Within MS2, ThCr2Si2-type As2BaPd2 is found to have a volume of 20.8 Å³ per atom.